Zn₅Lu₆Si (#65); vdW-DF-cx; density of states within about 0.4 eV of the Fermi level 0.657 states/eV per atom
Al2Te3 (I41md); PBE0; calculated band gap 3.09 eV [experiment: Al2Te3 (hexagonal, P63mc): band gap = 2.3 eV]
Ti₂TaSi₃ (#10); GGA-PBEsol; formation energy -0.51 eV per atom
vacancy-ordered double perovskite rubidium hexachlorozirconate, neutral vacancy on the rubidium sublattice, 36 atoms per supercell, pure elements as reference; r²SCAN+D3(BJ) (remark: doubtful: it includes the strain energy of another functional's geometry); formation energy 6.17 eV
PdZr₂Se₆ (#12); r²SCAN; shortest distance between two atoms 2.414 Å
PdCo₂Si₂ (#127), (100) face, t_film = 13.2 Å; r²SCAN (remark: doubtful: the cells may be in different spin or electronic states, so their differences needn't come from the stated change); work function 4.83 eV
Pb₃Ba (#166); HSE12s; density of states within about 0.4 eV of the Fermi level 0.440 states/eV per atom
Ga₄Co₂Hf₃ (#143), neutral hafnium on the gallium site (12-fold site), 27 atoms per supercell; r²SCAN; density of states within about 0.4 eV of the Fermi level 0.447 states/eV per atom
Ca4LaY3Ir4Zn4 (C2); r²SCAN; volume 23.3 Å³ per atom
Pb2TiNbO6 (Fm-3m), In substituting for Pb, 1 in 8; HSE06 (remark: doubtful); density of states within about 0.4 eV of the Fermi level 0.180 states/eV per atom
Fe₄VTa (#216); PBEsol+SOC (remark: doubtful: the result may owe much to the strain of another method's geometry); largest spin moment on one atom 1.625 μB
YPt2Pd3 (R-3m); HSE06; density of states within about 0.4 eV of the Fermi level 0.427 states/eV per atom